We ran DFT (LDA) on MnFe2Al intermetallic (space group R-3m, #166) (+1% equibiaxial strain in (11-20)) and found that its volume is 11 Å3/atom.